DFT results

Calculations on orthorhombic Ga₃P₂As (#44) with PBEsol yield a volume per atom of 20.9 Å3/atom.